First-principles data

free-standing (010) slab of polar orthorhombic (Pca21) ZrO2 with 4 cation layers, polar axis ∥ c, adsorbate-free by PBEsol on r²SCAN+rVV10 geometries (remark: not checked against measurements) => surface energy γ (mean of both faces) 1.7 J m⁻², energy above the bulk monoclinic (P21/c) polymorph 759.7 meV per cation, energy of the parent bulk crystal relative to the bulk monoclinic (P21/c) phase 52.3 meV per cation, abs(E_vac(top face) − E_vac(bottom face)) 0.00 eV
a free-standing (201) film of 8 cation layers cut from antipolar orthorhombic (Pbca) Hf0.5Zr0.5O2, indexed on a 10.0 × 5.2 × 5.1 Å cell, Hf and Zr in alternate planes, bare by PBEsol on r²SCAN+rVV10 geometries (remark: not checked against measurements) => surface energy γ (mean of both faces) 1.5 J m⁻², energy above the bulk monoclinic (P21/c) polymorph 485.6 meV per cation, energy of the parent bulk crystal relative to the bulk monoclinic (P21/c) phase 40.9 meV per cation, abs(E_vac(top face) − E_vac(bottom face)) 0.01 eV
free-standing HfO2 slab (parent phase: non-polar orthorhombic Pbcn, orientation: (111), cation layers: 3), indices defined for lattice constants 4.9, 5.7, 5.2 Å, nothing adsorbed by one-shot HSE06 on r²SCAN+rVV10 orbitals and geometries (remark: not checked against measurements; it may have no barrier to the lower form; only metastable) => surface energy γ (mean of both faces) 1.3 J m⁻², energy above the bulk monoclinic (P21/c) polymorph 738.9 meV per cation